Computed values

HfNbSeSTe2 [#156], superlattice with 1/1 periodicity by LAK (remark: doubtful: it includes the strain energy of another functional's geometry) => formation energy -0.9 eV/atom
3R-CuAlO2 by DSH => calculated band gap 4.1 eV
In2AsP [#123], superlattice with 3/3 periodicity by HSE12 => calculated band gap 0.0 eV
Zr4Ni [#87] by PBEsol => volume 20 Å³/atom
hcp Pd by r2SCAN => density 11.78 g/cm³, mean distance to the nearest neighbour 2.738 Å, lattice constant a 2.738 Å, lattice constant c 4.621 Å, mean distance from Pd to its 12 nearest neighbours 2.769 Å; vs measured: Pd (Fm-3m): density = 11.9 g/cm³ (native mineral)
CaLaCuSe3 [#11] by r2SCAN => volume 26 Å³/atom
TiNiIn [#194] by MACE-MPA-0 (machine-learned potential) => elastic constant C44 33.89 GPa, highest zone-centre vibration of the computed cell 225.2 cm⁻¹, Poisson's ratio (Hill average) 0.356, longitudinal speed of sound in a polycrystal 4.804 km/s, transverse speed of sound in a polycrystal 2.268 km/s, elastic Debye temperature 303.2 K
CuAu-type NiPt by mBEEF => volume 13 Å³/atom